Simulation summary

[r2SCAN meta-GGA] B substituting for Si at the Pt2Si(001)/Si(001) interface, 0.84×10¹⁴ per cm² (remark: the contact is strongly strained; the reference site may not be converged; an idealized interface; this method failed its lab check): dopant segregation energy (interface minus Si bulk) = -0.32 eV, E(solute at interface) − E(solute in bulk Pt2Si) = -1.34 eV
[HSE06 hybrid DFT] Pt in place of Ti at the interface of C49-TiSi2(010) on Si0.5Ge0.5(001), 1.62×10¹⁴ per cm² (remark: another sort of site lies lower; an idealized interface; the same calculation in r2SCAN failed its lab check): interface segregation energy relative to bulk C49-TiSi2 = -2.16 eV, n-SBH shift relative to the undoped interface = 0.22 eV
[r2SCAN meta-GGA] substitutional N impurity (Ge or Si site) at the Si0.5Ge0.5-on-Si(001) interface, 1.69×10¹⁴ per cm² (remark: another sort of site lies lower; the alloy is an ordered stand-in): dopant segregation energy (interface minus Si bulk) = -0.14 eV, E(solute at interface) − E(solute in bulk Si0.5Ge0.5) = -0.27 eV, transfer energy from bulk Si to bulk Si0.5Ge0.5 = 0.13 eV, band line-up shift (Si0.5Ge0.5 minus Si) = 0.02 eV
[HSE06 hybrid DFT] graded SiO2/Si(001) interface containing interstitial nickel, 1.69×10¹⁴ per cm² (remark: an idealized interface; this method failed its lab check): dopant segregation energy (interface minus Si bulk) = -0.18 eV, electron potential energy step due to the dopant, SiO2 side minus Si side = 0.00 eV
[r2SCAN meta-GGA] Fe in place of Ga or In at the interface of In0.5Ga0.5P on GaAs(001), 1.56×10¹⁴ per cm²: E(solute at interface) − E(solute in bulk GaAs) = -0.16 eV, E(solute at interface) − E(solute in bulk In0.5Ga0.5P) = 0.02 eV, energy of partitioning from GaAs into In0.5Ga0.5P = -0.18 eV, band offset shift (In0.5Ga0.5P − GaAs) = 0.04 eV
[r2SCAN meta-GGA] Sn-for-Si substitution at the TiSi2(111)/Si(001) interface, TiSi2 in the C54 phase, 1.12×10¹⁴ per cm² (remark: an idealized interface; this method failed its lab check): dopant segregation energy (interface minus Si bulk) = -0.46 eV, segregation energy from bulk C54-TiSi2 = -1.25 eV, solution energy difference of the dopant, C54-TiSi2 minus Si = 0.79 eV, n-SBH shift relative to the undoped interface = -0.01 eV
[HSE06 hybrid DFT] In0.25Ga0.75As/GaAs(001) heterojunction with an interfacial O_As defect, 1.56×10¹⁴ per cm²: E(solute at interface) − E(solute in bulk GaAs) = -0.28 eV, E(solute at interface) − E(solute in bulk In0.25Ga0.75As) = 0.04 eV, energy of partitioning from GaAs into In0.25Ga0.75As = -0.32 eV
[r2SCAN meta-GGA] TiSi(010)/Si(110) interface with S substituted for Si, 1.59×10¹⁴ per cm² (remark: the contact is strongly strained; an idealized interface; this method failed its lab check): dopant segregation energy (interface minus Si bulk) = -2.40 eV, E(solute at interface) − E(solute in bulk TiSi) = -0.95 eV, transfer energy from bulk Si to bulk TiSi = -1.45 eV